Relaxed structures from a DFT study of O2 adsorbed on fluorinated α-Al2O3(1-102), with 8.2 terminal F and 8.2 bridging F per nm²

They can include metastable forms and reference structures, such as a clean host or a free molecule. Learned potentials proposed many of the starting structures, and made any amorphous part.

A slab (Al60F40O72, net moment 2 μB), relaxed in r2SCAN+rVV10 with the first 60 atoms held:
172
Lattice="10.7983 0 0 0.6738 11.2722 0 0 0 29" pbc="T T F"
F 8.85 0.266 5
F 0.411 1.904 5.001
F 4.666 2.52 5.001
F 7.024 4.159 5.001
F 0.482 4.775 5.001
F 2.84 6.413 5.001
F 7.095 7.029 5
F 9.453 8.667 5.001
F 2.911 9.284 5.001
F 5.269 10.922 5.001
F 1.98 0.335 6.452
F 6.678 0.714 6.452
F 8.594 2.59 6.452
F 2.493 2.968 6.452
F 4.409 4.844 6.452
F 9.107 5.222 6.452
F 11.023 7.099 6.452
F 4.922 7.477 6.452
F 6.838 9.353 6.452
F 0.738 9.731 6.452
Al 8.525 0.551 6.565
Al 0.829 1.789 6.566
Al 4.34 2.805 6.566
Al 7.442 4.043 6.566
Al 10.954 5.06 6.566
Al 3.258 6.297 6.566
Al 6.769 7.314 6.565
Al 9.871 8.552 6.565
Al 2.585 9.569 6.565
Al 5.686 10.806 6.566
O 10.213 0.896 7.395
O 4.372 1.134 7.395
O 6.029 3.15 7.395
O 10.986 3.389 7.395
O 1.844 5.405 7.395
O 6.801 5.643 7.395
O 8.458 7.659 7.395
O 2.617 7.898 7.395
O 4.273 9.914 7.395
O 9.231 10.152 7.395
Al 2.865 0.33 8.176
Al 6.187 1.45 8.176
Al 9.479 2.585 8.176
Al 2.002 3.704 8.176
Al 5.295 4.839 8.176
Al 8.616 5.959 8.176
Al 1.11 7.094 8.176
Al 4.431 8.213 8.176
Al 7.724 9.348 8.176
Al 11.045 10.468 8.176
O 8.004 1.367 8.489
O 1.796 1.802 8.488
O 3.819 3.622 8.489
O 8.411 4.057 8.489
O 10.433 5.876 8.489
O 4.226 6.311 8.489
O 6.248 8.13 8.489
O 10.84 8.565 8.489
O 2.063 10.385 8.489
O 6.655 10.82 8.489
O 5.493 1.727 9.851
O 10.092 2.157 9.85
O 1.308 3.981 9.85
O 5.908 4.412 9.851
O 7.921 6.236 9.851
O 1.723 6.666 9.85
O 3.737 8.49 9.851
O 8.337 8.921 9.851
O 10.35 10.744 9.851
O 4.153 11.175 9.851
Al 8.59 0.929 10.191
Al 1.109 2.051 10.191
Al 4.406 3.184 10.191
Al 7.723 4.306 10.192
Al 11.019 5.438 10.191
Al 3.538 6.56 10.191
Al 6.835 7.693 10.191
Al 10.152 8.814 10.191
Al 2.65 9.947 10.191
Al 5.967 11.069 10.191
O 7.099 0.093 10.912
O 1.23 0.346 10.912
O 2.915 2.347 10.91
O 7.844 2.601 10.912
O 9.528 4.602 10.912
O 3.66 4.855 10.913
O 5.344 6.856 10.912
O 10.273 7.11 10.912
O 1.159 9.111 10.911
O 6.089 9.364 10.912
Al 3.037 0.643 11.632
Al 6.353 1.765 11.633
Al 9.651 2.897 11.632
Al 2.168 4.02 11.632
Al 5.467 5.152 11.633
Al 8.782 6.274 11.633
Al 1.282 7.406 11.632
Al 4.598 8.529 11.632
Al 7.895 9.661 11.633
Al 11.211 10.783 11.632
O 4.852 0.537 11.976
O 9.451 0.967 11.974
O 0.667 2.791 11.974
O 5.267 3.222 11.976
O 7.281 5.046 11.976
O 1.082 5.477 11.974
O 3.096 7.3 11.975
O 7.696 7.731 11.976
O 9.709 9.554 11.975
O 3.511 9.986 11.975
O 2.349 0.893 13.333
O 6.942 1.33 13.336
O 8.963 3.147 13.333
O 2.756 3.582 13.331
O 4.78 5.403 13.336
O 9.37 5.837 13.334
O 0.593 7.656 13.333
O 5.185 8.092 13.332
O 7.208 9.911 13.335
O 1 10.346 13.333
Al 8.757 1.245 13.649
Al 1.282 2.364 13.648
Al 4.569 3.497 13.65
Al 0.387 5.754 13.648
Al 3.709 6.874 13.649
Al 7 8.009 13.65
Al 10.324 9.126 13.65
Al 2.815 10.264 13.649
Al 5.466 0.109 13.651
Al 7.897 4.617 13.65
O 10.571 1.559 14.428
O 4.731 1.799 14.433
O 6.388 3.816 14.433
O 0.547 4.055 14.43
O 2.201 6.071 14.432
O 7.161 6.308 14.433
O 8.816 8.324 14.434
O 2.974 8.564 14.432
O 4.631 10.579 14.434
O 9.588 10.817 14.433
Al 5.743 5.417 15.25
Al 3.319 0.907 15.262
Al 6.42 2.147 15.261
Al 9.936 3.159 15.262
Al 2.231 4.4 15.263
Al 8.846 6.654 15.264
Al 1.563 7.67 15.261
Al 4.66 8.909 15.263
Al 8.177 9.924 15.261
Al 11.276 11.164 15.26
F 6.353 0.104 15.373
F 8.268 1.987 15.377
F 2.168 2.361 15.37
F 4.078 4.235 15.368
F 8.786 4.61 15.374
F 10.693 6.491 15.373
F 4.592 6.873 15.368
F 6.508 8.745 15.371
F 11.208 9.122 15.37
F 2.324 11.001 15.371
F 10.274 0.166 16.826
F 3.727 0.79 16.829
F 6.085 2.423 16.826
F 10.404 3.023 16.81
F 1.916 4.691 16.828
F 6.135 5.312 16.822
F 8.518 6.928 16.831
F 1.973 7.558 16.827
F 4.338 9.191 16.829
F 8.587 9.802 16.827
O 8.24 3.983 18.335
O 7.386 4.128 19.171

A slab (Al60F40O72, net moment 2 μB), relaxed in r2SCAN+rVV10 with the first 60 atoms held:
172
Lattice="10.7983 0 0 0.6738 11.2722 0 0 0 29" pbc="T T F"
F 8.85 0.266 5
F 0.411 1.904 5.001
F 4.666 2.52 5.001
F 7.024 4.159 5.001
F 0.482 4.775 5.001
F 2.84 6.413 5.001
F 7.095 7.029 5
F 9.453 8.667 5.001
F 2.911 9.284 5.001
F 5.269 10.922 5.001
F 1.98 0.335 6.452
F 6.678 0.714 6.452
F 8.594 2.59 6.452
F 2.493 2.968 6.452
F 4.409 4.844 6.452
F 9.107 5.222 6.452
F 11.023 7.099 6.452
F 4.922 7.477 6.452
F 6.838 9.353 6.452
F 0.738 9.731 6.452
Al 8.525 0.551 6.565
Al 0.829 1.789 6.566
Al 4.34 2.805 6.566
Al 7.442 4.043 6.566
Al 10.954 5.06 6.566
Al 3.258 6.297 6.566
Al 6.769 7.314 6.565
Al 9.871 8.552 6.565
Al 2.585 9.569 6.565
Al 5.686 10.806 6.566
O 10.213 0.896 7.395
O 4.372 1.134 7.395
O 6.029 3.15 7.395
O 10.986 3.389 7.395
O 1.844 5.405 7.395
O 6.801 5.643 7.395
O 8.458 7.659 7.395
O 2.617 7.898 7.395
O 4.273 9.914 7.395
O 9.231 10.152 7.395
Al 2.865 0.33 8.176
Al 6.187 1.45 8.176
Al 9.479 2.585 8.176
Al 2.002 3.704 8.176
Al 5.295 4.839 8.176
Al 8.616 5.959 8.176
Al 1.11 7.094 8.176
Al 4.431 8.213 8.176
Al 7.724 9.348 8.176
Al 11.045 10.468 8.176
O 8.004 1.367 8.489
O 1.796 1.802 8.488
O 3.819 3.622 8.489
O 8.411 4.057 8.489
O 10.433 5.876 8.489
O 4.226 6.311 8.489
O 6.248 8.13 8.489
O 10.84 8.565 8.489
O 2.063 10.385 8.489
O 6.655 10.82 8.489
O 5.492 1.727 9.85
O 10.092 2.158 9.851
O 1.308 3.981 9.851
O 5.908 4.412 9.85
O 7.922 6.236 9.851
O 1.723 6.666 9.851
O 3.737 8.49 9.851
O 8.337 8.92 9.85
O 10.351 10.745 9.851
O 4.152 11.175 9.85
Al 8.59 0.929 10.191
Al 1.109 2.051 10.191
Al 4.405 3.184 10.191
Al 7.723 4.306 10.191
Al 11.019 5.438 10.191
Al 3.538 6.56 10.191
Al 6.834 7.692 10.191
Al 10.152 8.814 10.191
Al 2.65 9.947 10.191
Al 5.967 11.069 10.191
O 7.099 0.093 10.911
O 1.231 0.346 10.912
O 2.914 2.348 10.911
O 7.845 2.601 10.912
O 9.528 4.602 10.912
O 3.659 4.855 10.912
O 5.343 6.856 10.911
O 10.274 7.11 10.912
O 1.159 9.111 10.912
O 6.089 9.364 10.911
Al 3.037 0.643 11.632
Al 6.353 1.765 11.632
Al 9.651 2.897 11.633
Al 2.168 4.02 11.633
Al 5.466 5.152 11.632
Al 8.782 6.274 11.633
Al 1.282 7.406 11.633
Al 4.598 8.529 11.633
Al 7.896 9.661 11.632
Al 11.211 10.783 11.632
O 4.851 0.537 11.975
O 9.451 0.968 11.976
O 0.667 2.792 11.977
O 5.266 3.222 11.975
O 7.281 5.045 11.975
O 1.081 5.476 11.976
O 3.096 7.3 11.976
O 7.696 7.731 11.975
O 9.71 9.555 11.975
O 3.511 9.985 11.975
O 2.349 0.893 13.333
O 6.941 1.329 13.333
O 8.963 3.148 13.335
O 2.756 3.583 13.334
O 4.778 5.402 13.333
O 9.37 5.837 13.334
O 0.594 7.657 13.336
O 5.185 8.091 13.333
O 7.207 9.911 13.332
O 1.001 10.346 13.333
Al 5.467 0.109 13.649
Al 4.572 3.499 13.649
Al 7.894 4.618 13.649
Al 3.711 6.872 13.649
Al 7 8.008 13.649
Al 10.324 9.128 13.649
Al 2.816 10.263 13.649
Al 8.756 1.245 13.65
Al 1.281 2.362 13.65
Al 0.386 5.754 13.651
O 10.571 1.561 14.434
O 4.731 1.799 14.433
O 6.388 3.814 14.432
O 0.546 4.055 14.438
O 2.201 6.07 14.433
O 7.159 6.306 14.429
O 8.816 8.325 14.43
O 2.976 8.563 14.433
O 4.632 10.579 14.433
O 9.589 10.817 14.433
Al 3.32 0.905 15.262
Al 6.417 2.145 15.262
Al 9.933 3.162 15.264
Al 2.236 4.399 15.259
Al 5.748 5.414 15.26
Al 8.845 6.655 15.261
Al 1.563 7.671 15.258
Al 4.662 8.909 15.261
Al 8.178 9.922 15.262
Al 11.276 11.163 15.263
F 6.352 0.104 15.37
F 8.264 1.983 15.372
F 2.168 2.357 15.37
F 4.084 4.235 15.368
F 8.782 4.617 15.376
F 10.688 6.495 15.377
F 4.596 6.866 15.371
F 6.509 8.747 15.371
F 11.209 9.123 15.372
F 2.325 11 15.371
F 10.282 0.167 16.83
F 3.733 0.788 16.827
F 6.092 2.426 16.828
F 10.345 3.034 16.829
F 1.935 4.668 16.83
F 6.161 5.294 16.825
F 8.481 6.965 16.812
F 1.975 7.544 16.824
F 4.337 9.186 16.827
F 8.593 9.815 16.828
O 10.474 5.595 18.384
O 10.665 6.667 18.903

A slab (Al60F40O72, net moment 2 μB), relaxed in r2SCAN+rVV10 with the first 60 atoms held:
172
Lattice="10.7983 0 0 0.6738 11.2722 0 0 0 29" pbc="T T F"
F 8.85 0.266 5
F 0.411 1.904 5.001
F 4.666 2.52 5.001
F 7.024 4.159 5.001
F 0.482 4.775 5.001
F 2.84 6.413 5.001
F 7.095 7.029 5
F 9.453 8.667 5.001
F 2.911 9.284 5.001
F 5.269 10.922 5.001
F 1.98 0.335 6.452
F 6.678 0.714 6.452
F 8.594 2.59 6.452
F 2.493 2.968 6.452
F 4.409 4.844 6.452
F 9.107 5.222 6.452
F 11.023 7.099 6.452
F 4.922 7.477 6.452
F 6.838 9.353 6.452
F 0.738 9.731 6.452
Al 8.525 0.551 6.565
Al 0.829 1.789 6.566
Al 4.34 2.805 6.566
Al 7.442 4.043 6.566
Al 10.954 5.06 6.566
Al 3.258 6.297 6.566
Al 6.769 7.314 6.565
Al 9.871 8.552 6.565
Al 2.585 9.569 6.565
Al 5.686 10.806 6.566
O 10.213 0.896 7.395
O 4.372 1.134 7.395
O 6.029 3.15 7.395
O 10.986 3.389 7.395
O 1.844 5.405 7.395
O 6.801 5.643 7.395
O 8.458 7.659 7.395
O 2.617 7.898 7.395
O 4.273 9.914 7.395
O 9.231 10.152 7.395
Al 2.865 0.33 8.176
Al 6.187 1.45 8.176
Al 9.479 2.585 8.176
Al 2.002 3.704 8.176
Al 5.295 4.839 8.176
Al 8.616 5.959 8.176
Al 1.11 7.094 8.176
Al 4.431 8.213 8.176
Al 7.724 9.348 8.176
Al 11.045 10.468 8.176
O 8.004 1.367 8.489
O 1.796 1.802 8.488
O 3.819 3.622 8.489
O 8.411 4.057 8.489
O 10.433 5.876 8.489
O 4.226 6.311 8.489
O 6.248 8.13 8.489
O 10.84 8.565 8.489
O 2.063 10.385 8.489
O 6.655 10.82 8.489
O 5.492 1.726 9.85
O 10.093 2.157 9.851
O 1.308 3.981 9.851
O 5.908 4.412 9.85
O 7.922 6.236 9.85
O 1.723 6.666 9.851
O 3.737 8.49 9.851
O 8.337 8.921 9.85
O 10.351 10.745 9.851
O 4.152 11.175 9.851
Al 8.59 0.929 10.191
Al 1.109 2.051 10.191
Al 4.405 3.184 10.191
Al 7.722 4.305 10.191
Al 11.02 5.438 10.191
Al 3.538 6.56 10.192
Al 6.834 7.693 10.191
Al 10.152 8.814 10.191
Al 2.65 9.947 10.191
Al 5.967 11.069 10.191
O 7.099 0.093 10.911
O 1.231 0.347 10.912
O 2.914 2.348 10.912
O 7.844 2.601 10.912
O 9.528 4.602 10.911
O 3.66 4.855 10.912
O 5.343 6.856 10.912
O 10.274 7.11 10.912
O 1.159 9.111 10.912
O 6.088 9.364 10.912
Al 3.037 0.643 11.633
Al 6.353 1.765 11.633
Al 9.651 2.897 11.632
Al 2.169 4.02 11.634
Al 5.466 5.152 11.632
Al 8.782 6.274 11.632
Al 1.282 7.406 11.633
Al 4.597 8.528 11.633
Al 7.895 9.661 11.632
Al 11.212 10.783 11.632
O 4.851 0.537 11.976
O 9.451 0.968 11.975
O 0.667 2.792 11.976
O 5.266 3.222 11.974
O 7.28 5.045 11.974
O 1.082 5.477 11.976
O 3.096 7.3 11.977
O 7.695 7.731 11.974
O 9.71 9.555 11.975
O 3.511 9.986 11.976
O 2.349 0.894 13.335
O 6.94 1.328 13.333
O 8.963 3.148 13.333
O 2.757 3.584 13.335
O 4.778 5.402 13.333
O 9.37 5.836 13.33
O 0.595 7.658 13.336
O 5.185 8.091 13.334
O 7.206 9.911 13.333
O 1.001 10.347 13.332
Al 5.466 0.108 13.65
Al 8.755 1.246 13.649
Al 4.572 3.5 13.649
Al 7.895 4.618 13.648
Al 0.385 5.752 13.65
Al 7 8.009 13.649
Al 10.322 9.129 13.649
Al 1.281 2.364 13.651
Al 3.712 6.872 13.651
Al 2.816 10.263 13.651
O 10.572 1.562 14.434
O 4.73 1.8 14.433
O 6.386 3.814 14.428
O 0.547 4.053 14.433
O 2.203 6.071 14.435
O 7.161 6.309 14.43
O 8.815 8.325 14.432
O 2.977 8.562 14.434
O 4.631 10.578 14.435
O 9.588 10.819 14.432
Al 3.319 0.907 15.261
Al 6.418 2.147 15.26
Al 9.933 3.161 15.262
Al 2.234 4.402 15.264
Al 5.751 5.414 15.262
Al 8.844 6.655 15.264
Al 1.558 7.672 15.252
Al 4.662 8.909 15.265
Al 8.177 9.924 15.261
Al 11.274 11.163 15.262
F 6.351 0.104 15.37
F 8.264 1.984 15.372
F 2.168 2.361 15.373
F 4.083 4.241 15.377
F 8.782 4.615 15.37
F 10.691 6.489 15.368
F 4.602 6.864 15.375
F 6.509 8.747 15.373
F 11.205 9.128 15.368
F 2.323 11 15.371
F 10.278 0.174 16.828
F 3.728 0.787 16.828
F 6.089 2.421 16.826
F 10.342 3.045 16.828
F 1.899 4.679 16.828
F 6.219 5.277 16.81
F 8.528 6.945 16.829
F 1.947 7.569 16.825
F 4.335 9.183 16.832
F 8.589 9.812 16.827
O 4.036 6.225 18.341
O 3.193 6.384 19.186
